Computed values

With hybrid DFT (HSE06), we obtain for Ge on Al's site next to Li on Al's site in wurtzite AlN (space group P63mc) (charge 0, spin 1/2, about Cs symmetry, nucleus: N with 4 Al at 1.89 to 1.91 Å, 2.88 Å from the atom with the most spin, mean of 2 alike) a principal ¹⁴N hyperfine value (smallest in size) of 1.02 MHz, a principal ¹⁴N hyperfine value (middle in size) of 1.06 MHz, a principal ¹⁴N hyperfine value (largest in size) of 8.56 MHz and a core-polarization part of the isotropic ¹⁴N hyperfine coupling of -2.33 MHz.